## Ti2CrN3 (P-3m1)
DFT-LDA results
remark: doubtful: it includes the strain energy of another functional's geometry
formation energy per atom: -1.8 eV/atom